When LaMgNiZn2 (Imm2, no. 44) is calculated with DFT-r2SCAN, the occupation n_3d per Zn atom is 10 and the occupied Zn 3d band centre relative to E_F is -7.38 eV.